First-principles data

crystal	symmetry	system	method	remark	result	lab value
Ta5NbO9Se3	No. 157	-	PBE+D3(BJ)	-	density 8.906 g/cm³; mean distance to the nearest neighbour 2.168 Å; lattice constant a 5.311 Å; lattice constant c 10.52 Å; mean distance from Ta to its 3 nearest neighbours 2.083 Å; mean distance from Nb to its 3 nearest neighbours 2.139 Å	-
InBP2	No. 160	-	PBEsol	-	density of states within about 0.4 eV of the Fermi level 0.115 states/eV per atom	-
4H-SiC(10-10)	-	8.0 Å film, hydrogen-capped	RPBE+D3	-	ionization energy 4.98 eV	-
Hf4S2Se3Te3	P3m1	Sb substituting for Se (site 1 of 3), 1 in 9	PBE+D3(BJ)	-	lattice constant a 3.743 Å; lattice constant c 24.82 Å; mean distance from the doped site to its 3 nearest neighbours 2.835 Å; change in volume per atom -0.322 %	-
SiO2(110)	No. 20	4.3 Å film	LDA	-	surface energy 0.66 J/m2	SiO2 (amorphous): mean surface energy = 0.259 J/m² (296 K, surface enthalpy, dried precipitated silica gel, heat of solution calorimetry)
B2 CoTi	Pm-3m	(110) surface, 12.7 Å film	PBEsol	doubtful: it includes the strain energy of another functional's geometry	surface energy 2.05 J/m2	-
ordered NiS0.5Se0.5	No. 187	-	PET-OMat-S (machine-learned potential)	-	shear modulus (Hill average) 16.27 GPa; Young's modulus (Hill average) 46.67 GPa; elastic constant C11 154.4 GPa; elastic constant C12 107.4 GPa; elastic constant C13 95.60 GPa; elastic constant C33 161.0 GPa	-
In5SiGa2Te2Se6	No. 156	close pair	r²SCAN+D3(BJ)	-	lattice constant a 7.937 Å; lattice constant c 17.16 Å; shortest distance between the two Si atoms 3.147 Å	-
TaNbAsP	Imm2	(010) surface, 3.4 Å film	MACE-MPA-0 (machine-learned potential)	-	surface energy 1.79 J/m2	-
Ag3In2BiO6	C2/m	-	vdW-DF-cx	doubtful: it includes the strain energy of another functional's geometry	energy of formation -1.02 eV/atom	-
SrPtAs	No. 194	neutral Pt-site vacancy, 24-atom cell	r2SCAN	doubtful	density of states within about 0.4 eV of the Fermi level 0.495 states/eV per atom	-
W3GeSi5	No. 42	Bi at the Si position (next to 3 Ge, 2 Si and 5 W), 1 in 15	PBE	-	lattice constant a 4.652 Å; lattice constant b 13.95 Å; lattice constant c 8.070 Å; mean distance from the doped site to its 10 nearest neighbours 2.772 Å; change in volume per atom 3.958 %	-
Au	-	film, in (001) orientation,, about 12 Å thick, with In for the outermost Au	LDA (VWN)	-	density of states within about 0.2 eV of the Fermi level 0.443 states/eV per atom	-
MgGeN2(11-20)	No. 156	8.0 Å film	PBEsol	-	surface energy 1.23 J/m2	-
GaNbO4(010)	No. 65	10.0 Å film	r2SCAN	-	electron affinity 5.39 eV	-
Ga3Al4As7	Cm	Sn substituting for Ga (site 2 of 3), 1 in 9	PET-OMAD-S (machine-learned potential)	-	substitution energy 0.73 eV	-
Hg3O2Cl2(001)	No. 14	9.6 Å film	HSE06@PBE	doubtful: the cells may differ in a second way, such as a distortion that only some of them made, so their differences needn't come from the stated change	electron affinity 5.07 eV	-
tetragonal scheelite BiVO4	-	Mg at the Bi position, 1 in 4	PET-OMAD-S (machine-learned potential)	-	substitution energy -1.05 eV	-
LaPtGe	No. 109	-	PET-OMat-S (machine-learned potential)	-	energy of formation -1.09 eV/atom	-
ordered Hf0.5Zr0.25Ti0.25N	No. 12	neutral Ti-site vacancy, 32-atom cell	r2SCAN	-	mean outward shift of the defect site's first shell of neighbours 0.108 Å; largest shift of a host atom 0.114 Å	-
SrAuSi3	No. 107	In at the Au position, 1 in 5	r2SCAN	-	density of states within about 0.4 eV of the Fermi level 0.228 states/eV per atom	-
ordered Ta0.5Nb0.5Te0.5Se3.5	No. 1	-	PBE	doubtful: it includes the strain energy of another functional's geometry	energy of mixing from TaNbTe8 and TaNbSe8 in the P422 structure 2.072 meV/atom	-
TiCrP	P-62m	-	PBE	-	density of states within about 0.2 eV of the Fermi level 0.551 states/eV per atom	-
Ni3InBi	No. 187	neutral In-site vacancy, 30-atom cell, from the pure elements	PBE	doubtful	defect formation energy 2.54 eV	-
IrCu6Al	P4/mmm	Au substituting for Ir, 1 in 4	LDA	doubtful: it includes the strain energy of another functional's geometry	substitution energy -0.24 eV	-
Y2BiO2	I4/mmm	-	LDA	doubtful: it includes the strain energy of another functional's geometry	energy of formation -2.99 eV/atom	-
ordered Sn0.5Ge0.5F2	No. 20	-	PBE	-	mean electron mass 0.76 m_e	-
ordered Ga0.2Al0.8N	No. 12	-	PBE	-	shear modulus (Hill average) 193.3 GPa; Young's modulus (Hill average) 458.6 GPa	-
wurtzite ZnO	P63mc	(10-10) surface, 11.4 Å film	PBE+D3	-	electron affinity 4.91 eV	electron affinity = 4.6 eV (single crystal, (10-10) face, sputtered and annealed, extrapolated to time zero after annealing, ARUPS)
Pt3S2Se4	No. 12	neutral Se-site vacancy (site 1 of 2), 27-atom cell	PBE	-	density of states within about 0.4 eV of the Fermi level 0.296 states/eV per atom	-
K2ZrO3	Pnma	neutral O vacancy (next to 2 Zr), 24-atom cell	r2SCAN	-	mean outward shift of the defect site's first shell of neighbours 0.068 Å; largest shift of a host atom 0.104 Å	-
spinel CdIn2O4	-	neutral In-site vacancy, 28-atom cell	PBE	-	net spin moment of the cell 2.999 μB; largest spin moment on one atom 0.377 μB	-